Calculations on the Ta_C defect in 4H-silicon carbide (4H polytype, quasi-cubic (k) C site, charge +2, 1 unpaired electron, Ta relaxed off the site, no free-carrier scattering, 1e20 defects/cm³) with r2SCAN + T-matrix and Boltzmann transport (remark: this method missed its lab check on dopants that give free carriers; the defect's scattering is probably a little low; leaves out scattering by the defect's spin or reorientation) yield a κL (⊥ c, 300 K) of 95.3 W m-1 K-1 and a lattice contribution to the thermal conductivity in the c direction at room temperature of 90.7 W m-1 K-1.